## Sn3MoSe2Te6 (P3m1)
DFT-PBEsol results
remark: doubtful: it includes the strain energy of another functional's geometry
formation energy from the elements: -0.04 eV atom⁻¹

## C₄H₈N₃O₄P (P1)
rVV10 results
formation energy from the elements: -0.71 eV atom⁻¹

## Nb₆Si₂BC (C2/m)
PET-OMat-S (machine-learned potential) results
formation energy from the elements: -0.64 eV atom⁻¹

## WTiSe₃Te (P3̄m1)
rev-vdW-DF2 results
formation energy from the elements: -0.65 eV atom⁻¹